Computed values

spinel V₃O₄ by r2SCAN → mass density 4.83 g/cm³, energy relative to the most stable decomposition products 3 meV per atom, crystal binding energy relative to isolated atoms 6.18 eV atom⁻¹
orthorhombic Y2TiO5 (Pnma) by r2SCAN → mass density 4.74 g/cm³, energy relative to the most stable decomposition products -20 meV per atom, crystal binding energy relative to isolated atoms 7.13 eV atom⁻¹
cubic NdSb (neodymium antimonide) (Fm3̄m, no. 225) by r²SCAN+rVV10 → mass density 6.84 g/cm³, energy relative to the most stable decomposition products -262 meV per atom, DOS(EF) 0.11 per eV per atom
tetragonal CaHfN₂ (P4/nmm, no. 129) by r2SCAN → mass density 6.52 g/cm³, energy relative to the most stable decomposition products 202 meV per atom, crystal binding energy relative to isolated atoms 6.12 eV atom⁻¹
delafossite silver gallium oxide (R3̄m, no. 166) by r2SCAN → mass density 7.27 g/cm³, energy relative to the most stable decomposition products -63 meV per atom, crystal binding energy relative to isolated atoms 4.27 eV atom⁻¹
cubic Na₆O(PO₄)(OH) (P2₁3, no. 198) by r2SCAN → mass density 2.26 g/cm³, crystal binding energy relative to isolated atoms 3.99 eV atom⁻¹
rhombohedral ScHgB (R3̄m, no. 166) by r2SCAN → mass density 8.85 g/cm³, energy relative to the most stable decomposition products 68 meV per atom, crystal binding energy relative to isolated atoms 4.12 eV atom⁻¹, DOS(EF) 0.72 per eV per atom
trigonal Li₂Y₄W₇O₂₂ (P3, no. 143) by r2SCAN → mass density 7.79 g/cm³, crystal binding energy relative to isolated atoms 6.61 eV atom⁻¹
tetragonal Sr₁₃Nd₃Al₈Ta₈O₄₈ (I4̄, no. 82) by r2SCAN → mass density 7.04 g/cm³, energy relative to the most stable decomposition products 57 meV per atom, DOS(EF) 0.22 per eV per atom
orthorhombic Ca₂La₂AlSi₃ (Imm2, no. 44) by PBEsol → mass density 3.93 g/cm³, energy relative to the most stable decomposition products 44 meV per atom, DOS(EF) 0.48 per eV per atom
triclinic KAg₂₃Ni₇InF₄₈ (P1̄, no. 2) by r²SCAN+U → mass density 6.04 g/cm³, energy relative to the most stable decomposition products 26 meV per atom, DOS(EF) 0.29 per eV per atom
orthorhombic Pd₁₃Be₁₁Ga₂ (Cmmm, no. 65) by PBEsol → mass density 8.99 g/cm³, DOS(EF) 0.39 per eV per atom
rhombohedral BaCaMgH₆ (R3, no. 146) by r2SCAN → mass density 2.43 g/cm³, energy relative to the most stable decomposition products 131 meV per atom, crystal binding energy relative to isolated atoms 2.64 eV atom⁻¹
orthorhombic Ga₄TiIr₅O₂₀ (Cmmm, no. 65) by r2SCAN → mass density 8.52 g/cm³, crystal binding energy relative to isolated atoms 5.09 eV atom⁻¹, DOS(EF) 0.214 per eV per atom
tetragonal Ni₂BeSi₂ (P4/mmm, no. 123) by r2SCAN → mass density 5.41 g/cm³, energy relative to the most stable decomposition products 97 meV per atom, crystal binding energy relative to isolated atoms 4.86 eV atom⁻¹, DOS(EF) 0.33 per eV per atom
rhombohedral Ge₂₃MoN₃₂ (R3̄m, no. 166) by r²SCANh → mass density 6.64 g/cm³
hexagonal ordered Ba₁.₅Sr₁.₅BiN (P6₃/mmc, no. 194) by r²SCAN+rVV10 → mass density 6.06 g/cm³, energy relative to the most stable decomposition products 11 meV per atom, crystal binding energy relative to isolated atoms 3.81 eV atom⁻¹
monoclinic Sr₂SnSe₃ (C2/m, no. 12) by r²SCAN+rVV10 → mass density 4.98 g/cm³, energy relative to the most stable decomposition products 49 meV per atom, crystal binding energy relative to isolated atoms 4.28 eV atom⁻¹
tetragonal Bi₂Mg₄Al₈Te₁₃ (I4̄, no. 82) by r²SCAN+rVV10 → mass density 4.56 g/cm³, energy relative to the most stable decomposition products 10 meV per atom, crystal binding energy relative to isolated atoms 3.37 eV atom⁻¹
AgFeW2O8 (P2/c) by r²SCAN+U → mass density 7.59 g/cm³, energy relative to the most stable decomposition products -3 meV per atom
Ti3CBi (Cmcm) by r²SCAN+rVV10 → mass density 7.57 g/cm³, energy relative to the most stable decomposition products -24 meV per atom, crystal binding energy relative to isolated atoms 5.60 eV atom⁻¹, DOS(EF) 0.58 per eV per atom
cubic MgWRuOs (F4̄3m, no. 216) by r2SCAN → mass density 14.17 g/cm³, crystal binding energy relative to isolated atoms 6.14 eV atom⁻¹, DOS(EF) 0.121 per eV per atom
hexagonal Ni₆InTe (P6̄m2, no. 187) by r²SCAN+rVV10 → mass density 9.90 g/cm³, crystal binding energy relative to isolated atoms 4.33 eV atom⁻¹, DOS(EF) 0.784 per eV per atom
cubic Mg₄Rh₇As₆ (Im3̄m, no. 229) by revTPSS → mass density 8.05 g/cm³, DOS(EF) 0.36 per eV per atom